Simulation summary

Au2Pb (space group Fd-3m), r2SCAN structure by PBEsol -> ρ₀λ product (constant mean free path approximation) 41.4 ×10⁻¹⁶ Ω m²
low-density amorphous structure of InGaZnO4 at 5.53 grams per cubic centimetre, O atom (bonded to 2 Ga and 1 Zn; 3.81 Å from the defect) at an O vacancy (charge +2; the missing O was bonded to 1 In and 3 Zn; nearest metals Zn at 2.1 Å, In at 2.2 Å, Zn at 2.7 Å, Zn at 2.8 Å and Ga at 3.3 Å) by HSE06 on r2SCAN geometries (remark: such values missed their lab check; a learned potential made the glass) -> C_Q(¹⁷O) 5.47 MHz